{"compound": "amorphous SiO2 with 4.1 OH per 100 Å² of surface", "system": "reaction O-[C4H12NSi]* + CoCp2 → O-Co(C5H5)* + [C4H12NSi]C5H5 (CoCp2 = bis(cyclopentadienyl)cobalt) at a full inhibitor layer of bis(dimethylamino)dimethylsilane (bound by SiMe2(NMe2)2 + H* → SiC4H12N* + C2H7N; 2.1 per nm²), 1.45 nm² cell", "method": "optB88-vdW//r²SCAN+rVV10", "remark": "not checked against measurements; from a constrained structure, not a true saddle; its electronic state is in doubt; one patch of a glass that a learned potential made; the slab has a lower form", "ETS − E(separated reactants) [eV]": 3.50, "activation barrier from the adsorbed state [eV]": 4.48}
{"compound": "amorphous Si3N4 surface with 4.3 NH2 nm⁻² and 4.3 NH nm⁻²", "system": "reaction N-H* + RuCpEt(CO)2 → N-RuEt(CO)2* + CpH (RuCpEt(CO)2 = dicarbonyl(cyclopentadienyl)(ethyl)ruthenium) at a full inhibitor layer of acetylacetone (enol) (bound by Hacac + NH2* → C5H7O2* + NH3; 3.4 per nm²), less one molecule per cell,, 1.16 nm² cell", "method": "ωB97M-V//r²SCAN+rVV10", "remark": "not checked against measurements; an unconfirmed saddle; its edge-sharing tetrahedra may be unusually reactive; one patch of a glass that a learned potential made; the slab has a lower form", "ETS − E(separated reactants) [eV]": 2.04, "activation barrier from the adsorbed state [eV]": 2.97, "ΔETS, inhibited minus uninhibited surface, each at its best site [eV]": 0.77}
{"compound": "bare W(110)", "system": "reaction Hf(MeCp)2Me(OMe) → C14H19HfO* + H* (by C-H scission; Hf(MeCp)2Me(OMe) = methoxo(methyl)bis(methylcyclopentadienyl)hafnium) at a full inhibitor layer of pyridine (bound by pyridine → C5H4N* + ½ H2; 4.7 per nm²), 1.48 nm² cell", "method": "optB88-vdW//r²SCAN+rVV10", "remark": "not checked against measurements; the inhibitors move aside, over an unknown barrier", "ETS − E(separated reactants) [eV]": 1.85, "activation barrier from the adsorbed state [eV]": 2.73, "ΔETS, inhibited minus uninhibited surface, each at its best site [eV]": 4.08}
{"compound": "bare Ru(0001)", "system": "reaction Ru(C6H6)(chd) → C12H13Ru* + H* (by C-H scission; Ru(C6H6)(chd) = (benzene)(1,3-cyclohexadiene)ruthenium) at a full inhibitor layer of aniline (bound by aniline → C6H6N* + ½ H2; 1.9 per nm²), 1.57 nm² cell", "method": "optB88-vdW//r²SCAN+rVV10", "remark": "not checked against measurements; a spectator ligand has slipped on or left its metal; an unconfirmed saddle; the top may be a constrained point on the way into the layer", "ETS − E(separated reactants) [eV]": -0.04, "activation barrier from the adsorbed state [eV]": 1.06, "ΔETS, inhibited minus uninhibited surface, each at its best site [eV]": 2.42}
{"compound": "amorphous Al2O3 with 7.2 OH per 100 Å² of surface", "system": "reaction [C4H12NSi]* + Mo(cht)(CO)3 → [C4H12NSi]Mo(cht)(CO)2* + CO (Mo(cht)(CO)3 = tricarbonyl(cycloheptatriene)molybdenum) at a full inhibitor layer of bis(dimethylamino)dimethylsilane (bound by SiMe2(NMe2)2 + H* → SiC4H12N* + C2H7N; 1.8 per nm²), 1.11 nm² cell", "method": "optB88-vdW//r²SCAN+rVV10", "remark": "not checked against measurements; a spectator ligand has slipped on or left its metal; an unconfirmed saddle; one patch of a glass that a learned potential made; the slab has a lower form", "ETS − E(separated reactants) [eV]": 0.95, "activation barrier from the adsorbed state [eV]": 1.81}